Calculations on Pb substituting for Sn in Sc2Pt3Sn (space group P-3m1) (1 in 6) with HSE03 yield an average DOS within approximately ±0.4 eV of the Fermi level of 0.403 states/eV per atom.
Calculations on Mg substituting for Ta in CuAl2-type Ta2Ni (space group I4/mcm) (1 in 16) with r2SCAN meta-GGA yield an average DOS within approximately ±0.4 eV of the Fermi level of 0.845 states/eV per atom.